the dissociation of adsorbed H$_{2}$O$_{2}$ into 2 adsorbed OH on Ir(111) with 7.8 preadsorbed CO per nm² (periodic surface cell of 1.03 square nanometres) was studied in harmonic transition-state theory on r2SCAN+rVV10//rev-vdW-DF2 (remark: the same calculation in rev-vdW-DF2 missed its lab check on clean surfaces' barriers; the layer rearranges into a higher form than its reference, and a lower one may exist; any barrier to entering the layer is left out), where its log10 of the reaction probability per collision from the gas (300 °C, if the layer doesn't block it) equals 0.0.
the reaction Al(CH3)2Cl* → Al(CH3)Cl* + CH3* on Al/Ir-terminated IrAl(110) precovered with 9.8 F per nm² (1.02 nm² cell) was studied in harmonic transition-state theory on RPBE//rev-vdW-DF2 (remark: the layer has a lower arrangement that the search missed; the barrier may be too high, as the path starts above the reactants' lowest state; the saddle has no imaginary mode on a rigid slab; the surface itself rearranges; the layer rearranges into a higher form than its reference, and a lower one may exist; the search may have missed a lower arrangement of the layer; may include a further rebuilding of the surface; an earlier saddle may be higher; may be too fast, as any rise to the separated fragments isn't counted; further bonds break past the saddle), where its log10 of the reaction probability per collision from the gas (300 °C, if the layer doesn't block it) equals -2.8.
Within harmonic transition-state theory on RPBE//rev-vdW-DF2, the elementary step C$_{2}$H$_{2}$* → 2 CH* on a CoAl(110) slab exposing both Al and Co and precovered with 4.4 CO/nm² (periodic surface cell of 0.91 square nanometres) (remark: any barrier to entering the layer is left out) is found to have a log10 of the reaction probability per collision from the gas (300 °C, if the layer doesn't block it) of -1.6.
the reaction Si2H6* → SiH3SiH2* + H* on Si-terminated PtSi(011) (axes b < a < c) precovered with 3.8 CH3 per nm² (1.58 nm² cell) was studied in harmonic transition-state theory on r2SCAN+rVV10//rev-vdW-DF2 (remark: the same calculation in rev-vdW-DF2 missed its lab check on clean surfaces' barriers; any barrier to entering the layer is left out), where its log10 of the reaction probability per collision from the gas (300 °C, if the layer doesn't block it) equals -1.1.
Within harmonic transition-state theory on optB88-vdW//rev-vdW-DF2, SiH$_{3}$Cl* → SiH$_{3}$* + Cl* over Si-terminated NiSi$_{2}$(111) in the presence of 7.8 CO per nm² (periodic surface cell of 1.15 square nanometres) (remark: the same calculation in rev-vdW-DF2 missed its lab check on clean surfaces' barriers; the layer has a lower arrangement that the search missed; the surface itself rearranges; counts from the reactant's rearranged layer; the top may be too high, as its layer is in a higher form than the reactant's; the layer is metastable) is found to have a log10 of the reaction probability per collision from the gas (300 °C, if the layer doesn't block it) of -10.8.
Within harmonic transition-state theory on optB88-vdW//rev-vdW-DF2, the reaction Co(tmeda)Cl2* → Co(CH3N(CH3)CH2CHN(CH3)CH3)Cl2* + H* on Si-terminated CoSi2(111) precovered with 6.1 I per nm² (1.49 nm² cell, tmeda: tetramethylethylenediamine) (remark: the same calculation in rev-vdW-DF2 missed its lab check on clean surfaces' barriers; the barrier may be too high, as the path starts above the reactants' lowest state; the layer rearranges into a higher form than its reference, and a lower one may exist; the search may have missed a lower arrangement of the layer; may be too fast, as any rise to the separated fragments isn't counted) is found to have a log10 of the reaction probability per collision from the gas (300 °C, if the layer doesn't block it) of -23.5.
decomposition of SiH$_{3}$N(CH$_{3}$)$_{2}$* to N(CH$_{3}$)$_{2}$* + SiH$_{3}$* on t-MoSi$_{2}$(112) with Si termination and a precoverage of 1.8 C$_{6}$H$_{6}$/nm² (periodic surface cell of 1.65 square nanometres) was studied in harmonic transition-state theory on optB88-vdW//rev-vdW-DF2 (remark: the same calculation in rev-vdW-DF2 missed its lab check on clean surfaces' barriers; the barrier may be too high, as the path starts above the reactants' lowest state; the surface itself rearranges; any barrier to entering the layer is left out; may be too fast, as any rise to the separated fragments isn't counted), where its log10 of the reaction probability per collision from the gas (300 °C, if the layer doesn't block it) equals -8.4.
the reaction Ru(cod)(CO)3* → Ru(cyclo[CCH2CH2CHCHCH2CH2CH])(CO)3* + H* on Ru(0001) precovered with 1.3 cod per nm² (1.59 nm² cell, cod: 1,5-cyclooctadiene) was studied in harmonic transition-state theory on r2SCAN+rVV10//rev-vdW-DF2 (remark: the same calculation in rev-vdW-DF2 missed its lab check on clean surfaces' barriers; only an estimate, as no saddle converged; may be too fast, as any rise to the separated fragments isn't counted), where its log10 of the reaction probability per collision from the gas (300 °C, if the layer doesn't block it) equals 0.0.
Within harmonic transition-state theory on optB88-vdW//rev-vdW-DF2, the reaction AlH3(N(CH3)3)* → AlH3* + N(CH3)3* on Rh(111) precovered with 9.9 F per nm² (1.01 nm² cell) (remark: the same calculation in rev-vdW-DF2 missed its lab check on clean surfaces' barriers; any barrier to entering the layer is left out; may be too fast, as any rise to the separated fragments isn't counted) is found to have a log10 of the reaction probability per collision from the gas (300 °C, if the layer doesn't block it) of 0.0.
the reaction Mo(CH2CHCH2)Cp(CO)2* → Mo(cyclo[CCHCHCHCH])(CH2CHCH2)(CO)2* + H* on Mo(110) precovered with 4.6 O per nm² (periodic surface cell of 1.75 square nanometres) was studied in harmonic transition-state theory on RPBE//rev-vdW-DF2 (remark: the barrier may be too high, as the path starts above the reactants' lowest state; any barrier to entering the layer is left out; may be too fast, as any rise to the separated fragments isn't counted), where its log10 of the reaction probability per collision from the gas (300 °C, if the layer doesn't block it) equals -7.7.
Within harmonic transition-state theory on r2SCAN+rVV10//rev-vdW-DF2, SiH$_{2}$Cl$_{2}$(a) → SiHCl$_{2}$(a) + H(a) on Si-terminated t-WSi$_{2}$(112) predosed to a coverage of 18.5 W atoms/nm² (periodic surface cell of 1.24 square nanometres) (remark: the same calculation in rev-vdW-DF2 missed its lab check on clean surfaces' barriers; the layer is metastable; only an estimate, as no saddle converged; may be too fast, as any rise to the separated fragments isn't counted; a reactant or product has no intact minimum; further bonds break past the saddle) is found to have a log10 of the reaction probability per collision from the gas (300 °C) of 0.0.
the elementary step SiH$_{2}$I$_{2}$* → SiH$_{2}$I* + I* on the Si termination of Mo$_{3}$Si(110) at 17.0 nm⁻² O precoverage (periodic surface cell of 1.35 square nanometres) was studied in harmonic transition-state theory on RPBE//rev-vdW-DF2 (remark: the layer has a lower arrangement that the search missed; the surface itself rearranges; counts from the reactant's rearranged layer; the top may be too high, as its layer is in a higher form than the reactant's; the search may have missed a lower arrangement of the layer; may include a further rebuilding of the surface; any barrier to entering the layer is left out; only an estimate, as no saddle converged), where its log10 of the reaction probability per collision from the gas (300 °C, if the layer doesn't block it) equals -14.2.
Within harmonic transition-state theory on r2SCAN+rVV10//rev-vdW-DF2, the elementary step TiCl$_{4}$* → TiCl$_{3}$* + Cl* on the Al termination of Al$_{3}$Ti(110) at 17.9 nm⁻² Ti precoverage (periodic surface cell of 1.4 square nanometres) (remark: the same calculation in rev-vdW-DF2 missed its lab check on clean surfaces' barriers; the surface itself rearranges; may be too fast, as any rise to the separated fragments isn't counted) is found to have a log10 of the reaction probability per collision from the gas (300 °C) of 0.0.
the reaction SiH2I2* → SiHI2* + H* on Co/Si-terminated CoSi(100) precovered with 0.6 iPr-dad per nm² (1.56 nm² cell, iPr-dad: 1,4-diisopropyl-1,4-diazabutadiene) was studied in harmonic transition-state theory on RPBE//rev-vdW-DF2, where its log10 of the reaction probability per collision from the gas (300 °C, if the layer doesn't block it) equals 0.0.
Within harmonic transition-state theory on r2SCAN+rVV10//rev-vdW-DF2, H$_{2}$O* → OH* + H* on Al/Rh-terminated RhAl(110) with 3.0 preadsorbed AlCl per nm² (periodic surface cell of 1.01 square nanometres) (remark: the same calculation in rev-vdW-DF2 missed its lab check on clean surfaces' barriers; the search may have missed a lower arrangement of the layer; any barrier to entering the layer is left out) is found to have a log10 of the reaction probability per collision from the gas (300 °C, if the layer doesn't block it) of -0.9.
Within harmonic transition-state theory on r2SCAN+rVV10//rev-vdW-DF2, the reaction Al(CH3CH(CH2)CH3)3* → Al(CH3CH(CH2)CH3)2* + CH3CH(CH2)CH3* on Al/Ni-terminated NiAl(110) precovered with 2.4 Me-amd per nm² (1.64 nm² cell, Me-amd: N,N'-dimethylacetamidinate) (remark: the same calculation in rev-vdW-DF2 missed its lab check on clean surfaces' barriers; the layer rearranges into a higher form than its reference, and a lower one may exist; any barrier to entering the layer is left out; may be too fast, as any rise to the separated fragments isn't counted) is found to have a log10 of the reaction probability per collision from the gas (300 °C, if the layer doesn't block it) of -5.8.
Within harmonic transition-state theory on optB88-vdW//rev-vdW-DF2, the reaction RhCl(CO)2* → RhCl(CO)* + CO* on Si-terminated MnP-type RhSi(011) (axes b < a < c) precovered with 7.6 CH3 per nm² (periodic surface cell of 1.58 square nanometres) (remark: the same calculation in rev-vdW-DF2 missed its lab check on clean surfaces' barriers; the layer rearranges into a higher form than its reference, and a lower one may exist; the search may have missed a lower arrangement of the layer; the barrier may be far too high, as the top wasn't joined to the reactant; no saddle, as the path falls straight to the products; may be too fast, as any rise to the separated fragments isn't counted) is found to have a log10 of the reaction probability per collision from the gas (300 °C, if the layer doesn't block it) of 0.0.
HF(ads) → F(ads) + H(ads) on Al$_{3}$Ta(110) (Al termination) with 17.2 F nm⁻² preadsorbed (periodic surface cell of 1.4 square nanometres) was studied in harmonic transition-state theory on r2SCAN+rVV10//rev-vdW-DF2 (remark: the same calculation in rev-vdW-DF2 missed its lab check on clean surfaces' barriers; the layer has a lower arrangement that the search missed; the surface itself rearranges; counts from the reactant's rearranged layer; the top may be too high, as its layer is in a higher form than the reactant's; may include a further rebuilding of the surface; the layer is metastable), where its log10 of the reaction probability per collision from the gas (300 °C, if the layer doesn't block it) equals -7.8.
Within harmonic transition-state theory on RPBE//rev-vdW-DF2, hydrogen loss from adsorbed SiH$_{3}$Cl (SiH$_{3}$Cl* → SiH$_{2}$Cl* + H*) on the Si-terminated C54-TiSi$_{2}$(111) slab carrying 4.4 preadsorbed CH$_{3}$CH(CH$_{3}$)O/nm² (periodic surface cell of 1.36 square nanometres) (remark: the layer has a lower arrangement that the search missed; the surface itself rearranges; counts from the reactant's rearranged layer; the top may be too high, as its layer is in a higher form than the reactant's; the search may have missed a lower arrangement of the layer; any barrier to entering the layer is left out) is found to have a log10 of the reaction probability per collision from the gas (300 °C, if the layer doesn't block it) of -18.3.
Within harmonic transition-state theory on optB88-vdW//rev-vdW-DF2, the reaction Cu(dmap)2* → Cu(dmap)* + dmap* on Al-terminated θ-CuAl2(001) precovered with 2.7 C2H5 per nm² (1.83 nm² cell, dmap: 1-dimethylamino-2-propoxide) (remark: the same calculation in rev-vdW-DF2 missed its lab check on clean surfaces' barriers; the saddle has no imaginary mode on a rigid slab; the surface itself rearranges; may be too fast, as any rise to the separated fragments isn't counted) is found to have a log10 of the reaction probability per collision from the gas (300 °C, if the layer doesn't block it) of 0.0.
the reaction AlH3(N(CH3)3)* → AlH2(N(CH3)3)* + H* on Al-terminated RuAl(100) precovered with 5.6 Cl per nm² (1.07 nm² cell) was studied in harmonic transition-state theory on optB88-vdW//rev-vdW-DF2 (remark: the same calculation in rev-vdW-DF2 missed its lab check on clean surfaces' barriers; the search may have missed a lower arrangement of the layer; any barrier to entering the layer is left out; may be too fast, as any rise to the separated fragments isn't counted), where its log10 of the reaction probability per collision from the gas (300 °C, if the layer doesn't block it) equals 0.0.
the reaction Nb(CH3)3Cl2* → Nb(CH2)(CH3)2Cl2* + H* on Si-terminated NbSi2(10-12) precovered with 6.5 CH3 per nm² (1.53 nm² cell) was studied in harmonic transition-state theory on rev-vdW-DF2 (remark: this method missed its lab check on clean surfaces' barriers; the barrier may be far too high, as the path may not begin at the reactant's lowest pose; the saddle has no imaginary mode on a rigid slab; the surface itself rearranges; the layer rearranges into a higher form than its reference, and a lower one may exist; may include a further rebuilding of the surface; may be too fast, as any rise to the separated fragments isn't counted), where its log10 of the reaction probability per collision from the gas (300 °C, if the layer doesn't block it) equals -13.2.
the reaction SiH3CH3* → SiH2CH3* + H* on Si-terminated IrSi(011) (axes b < a < c) precovered with 2.5 CH2CHCH2 per nm² (1.57 nm² cell) was studied in harmonic transition-state theory on RPBE//rev-vdW-DF2 (remark: any barrier to entering the layer is left out), where its log10 of the reaction probability per collision from the gas (300 °C, if the layer doesn't block it) equals -13.3.
Within harmonic transition-state theory on r2SCAN+rVV10//rev-vdW-DF2, the reaction Si$_{3}$H$_{8}$* → SiH$_{3}$SiH$_{2}$* + SiH$_{3}$* on Si-terminated TaSi$_{2}$(10$\bar{1}$2) whose surface already holds 7.9 CH$_{3}$O per nm² (periodic surface cell of 1.53 square nanometres) (remark: the same calculation in rev-vdW-DF2 missed its lab check on clean surfaces' barriers; the layer has a lower arrangement that the search missed; the surface itself rearranges; counts from the reactant's rearranged layer; the top may be too high, as its layer is in a higher form than the reactant's; the search may have missed a lower arrangement of the layer; may include a further rebuilding of the surface; getting through the layer probably has a higher barrier; only an estimate, as no saddle converged) is found to have a log10 of the reaction probability per collision from the gas (300 °C, if the layer doesn't block it) of -15.8.
Within harmonic transition-state theory on rev-vdW-DF2, the reaction Ni(tmeda)Cl2* → Ni(CH3N(CH2)CH2CH2N(CH3)CH3)Cl2* + H* on Ni/Si-terminated NiSi(111) precovered with 3.9 I per nm² (1.54 nm² cell, tmeda: tetramethylethylenediamine) (remark: this method missed its lab check on clean surfaces' barriers; the barrier may be too high, as the path starts above the reactants' lowest state; the barrier may be too low, as DFT didn't follow the whole path; any barrier to entering the layer is left out; may be too fast, as any rise to the separated fragments isn't counted) is found to have a log10 of the reaction probability per collision from the gas (300 °C, if the layer doesn't block it) of -5.7.